DFT results

formula, symmetry, system, method, result
InGa2AlPN3, Cm, -, DFT-PBEsol, volume 14 Å³/atom
MnFeAl2, "Fm-3m, no. 225", "neutral Fe_{Al}, 32-atom host supercell", DFT-r2SCAN, density of states within about 0.4 eV of the Fermi energy 0.653 states/eV per atom; spin polarisation near the Fermi level -41.27 %; max. atomic spin moment ms 3.335 μB